First-principles data

According to PBEsol, an Au3Ga2Al(001) slab (Pmmn, #59) (15.7 Å thick layer) has a work function of 4.3 eV. At the vdW-DF3-opt2 level, a Ta substitutional on Mo in W6Mo (Fmmm, #69) (25% Ta-doped) shows a N(E) within ~0.4 eV of EF of 0.480 states/eV per atom. At the PET-OMat-S (machine-learned potential) level, BaSr3Ni2H8 (Amm2) shows a GH of 19.59 GPa, a Young's modulus E in the Hill approximation of 48.95 GPa, a maximum zone-centre phonon frequency ω_max of the modelled cell of 1737 cm-1, a mixing energy relative to Sr2NiH4 and Ba2NiH4 in the I4/mmm structure of 8.468 meV per atom, a Poisson's ratio (Hill) of 0.249 and a polycrystalline P-wave velocity of 3.799 km/s. According to r²SCAN, Co2NiGa3 (P-3m1, #164) (remark: doubtful) has a lowest zone-center optical phonon frequency (negative if imaginary) of 83.54 cm-1.